{"compound": "CH2 on clean C54-TiSi2(001)", "system": "adsorbed as the whole molecule, 0.64 per square nanometre", "method": "r2SCAN+rVV10", "remark": "not checked against measurements; the thin slab distorts; the surface is metastable, as it has a lower form", "adsorption energy (negative if bound) [eV]": -4.54}